DFT results

According to phonons alone in PBEsol, with the spins held in order, at 300 K, Mn2Fe3Al3 [C2/m] has an intrinsic (phonon-limited) resistivity ρ at room temperature of 35.11 μΩ cm and an electronic mean free path ℓ (300 K, phonon scattering only) of 5.4 nm.